DFT results

| Compound | System | Method | Remark | Result |
|---|---|---|---|---|
| bare TiN(100) | reaction butanal → C4H7O* + H* (by C-H scission, on the surface's metal atoms), 1.16 nm² cell | RPBE//r²SCAN+rVV10 | not checked against measurements | reaction energy from the separated reactants to the adsorbed products 0.18 eV |
| interstitial C at the asymmetric 33.6° grain boundary (-2 -13 5)/(-3 -3 2) (Σ33) in bcc Mo | site ranked 24 of 76 from the most stable by a learned potential, 0.72 solute atoms per nm² | RPBE | not checked against measurements | solute energy relative to that at its most favourable site in bulk Mo (negative values indicate a segregation tendency) -1.38 eV |